First-principles data

compound, case, method, remark, result
"H interstitial (H_i) near the interface, o-HfO2(100) on a-SiO2", "site in a-SiO2 at 1.0 Å from interface no. 2, bound to 1 O in the +1 state and to 1 Hf plus 1 Si in the -1 state", HSE06, "one site in one model; a metastable level; the H stays a proton, with its electrons on the stack's own atoms; this method missed its lab check", transition level above valence band of orthorhombic HfO2 (+1/0) 5.50 eV; transition level below conduction band of orthorhombic HfO2 (+1/0) 0.53 eV; transition level above valence band of amorphous SiO2 (+1/0) 5.94 eV; transition level below conduction band of amorphous SiO2 (+1/0) 1.53 eV; transition level above valence band of orthorhombic HfO2 (0/-1) 3.58 eV; transition level below conduction band of orthorhombic HfO2 (0/-1) 2.45 eV
"H interstitial (H_i) near the interface, o-HfO2(100) on a-Al2O3", "6.3 Å into orthorhombic HfO2 from interface 2, bonded to 1 O in charge state +1 and to 2 Hf in charge state -1", r²SCAN, "one site in one model; a metastable level in HSE06; the H stays a proton, with its electrons on the stack's own atoms; the same calculation in HSE06 missed its lab check", transition level above valence band of orthorhombic HfO2 (0/-1) 1.65 eV